Calculations on the reaction SiHCl3(g) → SiHCl2* + Cl* (dissociative adsorption; the two halves go to the two atoms of one dimer) at whichever two nearby dimer atoms give the lowest path (bare Si and bare Si) on bare Si(001)(2×1) in a four-dimer periodic model (1.18 nm² surface cell) with transition-state theory on r2SCAN+rVV10 (remark: this method missed its lab check on barriers) yield a log10 of the surface reaction rate constant in s⁻¹, starting from the adsorbed state, at 800 °C of 11.2 and a log10 of the surface reaction rate constant in s⁻¹, starting from the adsorbed state, at 1000 °C of 11.3.
With optB88-vdW//r2SCAN+rVV10, we obtain for dichlorobis(cyclopentadienyl)hafnium adsorbed on Cu2O(100) with 5.6×10¹⁴ cm⁻² bridging OH (copper native oxide model) (1.43 nm² supercell) (remark: not checked against measurements) a molecular E_ads, negative for exothermic adsorption of -1.19 eV.
Calculations on the reaction O-H* + MoO2Cl2 → O-MoOCl2(OH)* on hydroxylated m-ZrO2(-111) with 4.5 × 10¹⁴ bridging OH/cm² (1.33 nm² supercell) with rev-vdW-DF2//r2SCAN+rVV10 (remark: r2SCAN+rVV10 missed its lab check on barriers) yield a transition-state energy relative to the separated reactants of -1.12 eV.
Calculations on H loss from CH3OH* to give CH3O* and H* on Si-terminated C49-TiSi2(021) (a axis shortest, b axis longest) with rev-vdW-DF2 yield a transition-state O–H bond length for the bond being broken of 1.22 Å, a TS imaginary mode frequency with a frozen slab (absolute value) of 1164 cm-1, a transition-state net Bader charge of the adsorbate of -0.41 e and a zero-point energy correction to the forward activation energy of -0.17 eV.
Calculations on the recoil ejection of NH2 from the surface of Si3N4(10-10) (β phase, NH2 coverage: 4.5 nm⁻², NH coverage: 4.5 nm⁻²) (COM kick to NH2 along the outward normal, 1 N-Si bond to slab, group's N at depth 0.52 Å from topmost atom, A_cell = 1.32 nm², T = 0 K) with r2SCAN molecular dynamics (remark: not checked against measurements) yield an outward translational energy of desorbed NH2 (estimated, 5.418 eV recoil) of 0.23 eV and an outward translational energy of desorbed NH2 (estimated, 6.849 eV recoil) of 1.78 eV.
With r2SCAN+rVV10, we obtain for hydroxylated wurtzite ZnO(0001) with 5.6 bridging OH per nm², plus 7.4 HCl per nm² adsorbed on it (1.08 nm² surface cell) (remark: a rebuilt layer, which a real surface needn't reach; from a provisional projection; the polar slab has an unscreened field) a Cl-Zn ICOHP (avg.), added Cl attached to 2 Zn of -1.64 eV and a mean ICOBI per Cl–Zn bond, added Cl with 2 Zn neighbors of 0.24.
With r2SCAN+rVV10, we obtain for Ti(OiPr)4 adsorbed on TiN(111), with a full layer of NH in the places of the next N (intact molecule, surface coverage 0.68 nm^-2) (remark: an idealized termination) a minimum H-bond length, surface N-H···O (H···acceptor distance) of 2.14 Å and a largest change in Ti-O bond length on adsorption of 0.013 Å.
With rev-vdW-DF2, we obtain for SiH3SiHSiH3(ads) on Mo3Si(110) with Si termination (remark: this method missed its lab check; an adsorbate has partly split) a formation energy relative to SiH4(g) and H2(g) of -2.10 eV.
With r²SCAN, we obtain for an O atom (bonded to 2 Ga and 1 Zn; 2.76 Å from the defect) at interstitial H (charge +1; as a hydroxyl; nearest metals Ga at 2.4 Å, Zn at 2.7 Å, In at 2.7 Å, Ga at 2.8 Å and In at 3.0 Å) in amorphous indium gallium zinc oxide with an atomic ratio of In:Ga:Zn = 1:2:1 (remark: not checked against measurements; a learned potential made the glass; without the cell's charged background, about 0.2 eV higher per unit of positive charge; with the core hole its sign may differ) an initial-state O 1s core-level binding energy shift relative to the O average in the defect-free film of -0.44 eV and an O 1s binding energy shift in the initial-state approximation, relative to the same atom without the defect of 0.19 eV.
Calculations on the (10-12) face of hexagonal NbSi2 [P6422] (outer planes as cut: NbSi/Nb/NbSi/Si at depths of 0.0/0.5/0.9/1.3 Å) with RPBE//rev-vdW-DF2 (remark: not checked against measurements) yield a surface energy per unit area (at mid-range chemical potentials) of 2.55 J/m2.
Calculations on the gas-phase reaction TaO(OH)3 → TaO(OH)2 + OH with PBE0-D3(BJ) yield a Ta-O bond distance to the departing ligand in the reactant complex of 1.901 Å, a Σ(Wiberg-Mayer bond orders) to the leaving ligand of 0.95, a relaxed stretching force constant of the bond being broken of 401 N/m, a Σq_Bader over the atoms of the leaving ligand, reactant state of -0.61 e and a vertical bond dissociation energy, electronic energy only of 544 kJ mol⁻¹.
Calculations on an O atom (bonded to 1 In and 3 Zn; 3.08 Å from the defect) at interstitial H (charge -1; as H on metal; nearest metals Ga at 1.6 Å, Zn at 3.0 Å, In at 3.0 Å, Zn at 3.1 Å and Ga at 3.2 Å) in InGaZnO4 quenched into the amorphous state at 270 K ps⁻¹ with r²SCAN (remark: not checked against measurements; a learned potential made the glass; usually not the lowest form at this charge; includes a lasting rearrangement of the glass; without the cell's charged background, about 0.2 eV higher per unit of positive charge; with the core hole its sign may differ) yield an initial-state O 1s core-level binding energy shift relative to the O average in the defect-free film of 0.16 eV and an O 1s binding energy shift in the initial-state approximation, relative to the same atom without the defect of -0.11 eV.
With rev-vdW-DF2, we obtain for subsurface interstitial B under the Al/Ni-terminated NiAl(110) surface (1.4 B atoms/nm², most stable site up to 2.15 Å deep) a greatest distance moved by a host atom of 1.18 Å and an E_strain(host) of 1.44 eV.
Calculations on thorium impurity at the CSL Σ9 (221)[1-10] symmetric tilt boundary in fcc iridium (one segregated atom for every 0.89 nm² of boundary) with RPBE (remark: the same calculation in r2SCAN missed its lab check) yield a segregation energy at the most stable site, relative to a substitutional site in bulk Ir (negative = favorable segregation) of -2.13 eV.
Calculations on randomly distributed substitutional Si on Co sites in hexagonal Co [P63/mmc] (c = 12.0/100 per lattice site, FM starting guess) with GGA-PBEsol yield a typical Si–Si nearest-neighbor distance of 2.65 Å, a typical separation of Si from its nearest Co neighbour of 2.36 Å and a typical Co–Co nearest-neighbor distance of 2.41 Å.
Calculations on Y/Ta co-doped tetragonal HfO2 (P42/nmc) with 6.25% Y and 6.25% Ta on the cation sites (no applied stress, one SQS realization with cell contents Hf28Y2Ta2O64) with r2SCAN+rVV10 (remark: the tetragonal cell is distorted, and is tetragonal only on average) yield a V per cation of 33.34 Å³.
With r2SCAN+rVV10, we obtain for Li-B co-doped wurtzite ZnO with 4.17% Li and 4.17% B on the cation sites (no applied stress, one SQS realization with cell contents Zn44Li2B2O48) a V per cation of 22.62 Å³, a ratio of lattice constants c/a of 1.613 and a mean u parameter of 0.3790.
With PBEsol on r2SCAN geometries, we obtain for an extra Ca atom in hydrogenated amorphous carbon (a-C:H) with 36% H (Fermi level at mid-gap) (remark: not checked against measurements; the glass is a bond-switching model; charge or spin leaves the guest in some cells) a thermodynamically stable charge state of 1 e.
With ωB97M-V//ωB97X-D3(BJ), we obtain for the gas-phase dissociative electron attachment e⁻ + GeBr2I → GeBr2 + I⁻ (remark: not checked against measurements) a reaction threshold energy from thermochemistry at 0 K of -2.16 eV.
Calculations on [Co(NH3)(H2O)5]2+ in water (octahedrally coordinated, quartet spin state) with ωB97M-V/SMD//B3LYP-D4 with 12 explicit outer waters yield a total charge on the outer waters from IAO population analysis of 0.44 e.
With ωB97M-V//ωB97X-D3(BJ), we obtain for the gas-phase dissociation nPrCHO⁺ → CH3CH2CH2CO⁺ + H (parent molecule: butanal) (remark: not checked against measurements) a dissociation energy (T = 0 K) of 0.64 eV.
Calculations on NaCl-type ScBi (r2SCAN-optimized geometry) with LAK (remark: without dispersion, so weakly bound layers or chains may lie too far apart) yield a ρ₀λ product (constant mean free path approximation) of 48.8 ×10⁻¹⁶ Ω m².
Calculations on an ordered monolayer of the sulfonic acid C8H18O3S (R-SO3H → RSO3* + H*, R = octyl, H* on a surface anion) on bare (001) surface of the monoclinic polymorph of WO3 (1.84 × 10¹⁴ molecules/cm², 1 per cell) with rev-vdW-DF2 (remark: this kind of calculation missed its lab check; such tilts were far too large; protons moved, so the layer isn't quite the equation's product) yield a tilt angle of the tails relative to the surface normal of 65 degrees.
With r2SCAN-D4/SMD//B3LYP-D4 with no outer waters, we obtain for the reaction [VO(OH)3] + C2H4O2 ⇌ [VO(C2H3O2)(OH)2(H2O)] in aqueous solution (ligand, in any protonation state: acetate) (remark: not checked against measurements, and ωB97M-V/SMD's mean absolute error on binding constants is 8.1 log units) a base-10 logarithm of the equilibrium constant at 25 °C of -2.6.
Calculations on the reaction [C2H3O2]* + Ru(EtCp)(NC4H4) → EtCp* + [C2H3O2]Ru(NC4H4) (Ru(EtCp)(NC4H4) = (ethylcyclopentadienyl)(pyrrolyl)ruthenium) at a full inhibitor layer of acetic acid (bound by AcOH + OH* → C2H3O2* + H2O; 3.4 per nm²), less one molecule per cell, on amorphous SiO2 with 4.1 OH per nm² (1.45 nm² cell, gas at 10 Pa) with transition-state theory on HSE06-D3(BJ)//r2SCAN+rVV10 (remark: not checked against measurements; from a constrained structure, not a true saddle; one patch of a glass that a learned potential made; the slab has a lower form; with estimated vibrations) yield a base-10 logarithm of the unimolecular rate constant from the adsorbed state in s⁻¹ at 250 °C of -24.7.
Calculations on rock salt YP [Fm-3m] (r2SCAN-optimized geometry) with LAK (remark: its Fermi surface is small, so slight doping could change this greatly) yield a Sharvin conductance per unit area through the (001) plane of 0.0372 ×10¹⁵ S/m², a Sharvin conductance per unit area through the (110) plane of 0.0383 ×10¹⁵ S/m² and a Sharvin conductance per unit area through the (111) plane of 0.0387 ×10¹⁵ S/m².
Calculations on SiF3CH3(ads) → CH3(ads) + SiF3(ads) on Si-terminated t-MoSi2(112) with harmonic transition-state theory on optB88-vdW//rev-vdW-DF2 (remark: the same calculation in rev-vdW-DF2 missed its lab check on barriers) yield a base-10 logarithm of the forward reaction rate constant in s⁻¹ at 200 °C of -5.1, a base-10 logarithm of the forward reaction rate constant in s⁻¹ at 300 °C of -2.2, a base-10 logarithm of the forward reaction rate constant in s⁻¹ at 400 °C of -0.2, a lg(k_rev/s⁻¹) at 300 °C, site-normalised, unit coverages of -8.9 and a log10 of the reaction probability per incident gas molecule at 300 °C of -14.7.
With PBEsol ΔSCF on HSE06 geometries, we obtain for a Si atom (bonded to 4 O at 1.58 to 1.62 Å; 6.0 Å from the defect's centre; 3.4 Å into the amorphous SiO2 from the interface) at interstitial O (charge 0; 6.2 Å into the amorphous SiO2 from the interface) in a stack of orthorhombic HfO2(100) on amorphous SiO2 (remark: atoms' shifts narrowly missed their lab check; one small model of the interface; the frozen core made Si's shifts 12% too large in test molecules) a ΔE_B(Si 2p) relative to the same atom in the defect-free system of 0.00 eV, an initial-state Si 2p binding energy shift relative to the same atom in the defect-free structure of 0.00 eV and a final-state (screening) contribution to the Si 2p binding energy shift relative to the same atom in the defect-free structure of 0.00 eV.
Calculations on Sb on Al's site in alpha-Al2O3 [R-3c] (charge +1, spin 1/2, about C3 symmetry) with DD-PBE0 on HSE06 geometries (remark: this charge is never the stable one) yield a total aluminum spin population of 0.00 electrons, a total oxygen spin population of 0.66 electrons and a total antimony spin population of 0.34 electrons.
Calculations on the gas-phase dissociative ionization e⁻ + CF2ClI → CFClI + F⁺ + 2 e⁻ with ωB97M-V//ωB97X-D3(BJ) yield a reaction threshold energy from thermochemistry at 0 K of 22.29 eV.
With r2SCAN+rVV10, we obtain for the band of the N-H stretch of hydrogen-bonded NH bonded to three Al (one mode per cell) at the reacting site after the step N-H* + HfCl4 → N-HfCl3* + HCl on NH2/H-terminated AlN(10-10) (one NH2 on each surface Al, one H on each surface N) (cell area 0.9 nm²) (remark: not checked against measurements; noisy force constants; the product may have lower forms) an IR intensity per cell with the field normal to the surface of 32 km/mol.
Calculations on iron substituting for silicon in 4H-SiC (substitutional site 2b, coordination number 4 with C ligands, mean bond length at the site 1.89 Å) with HSE (remark: this method missed its lab check on levels) yield a photoluminescence linewidth at 300 K for recombination of a conduction-band electron with the defect in charge state 0 of 0.38 eV.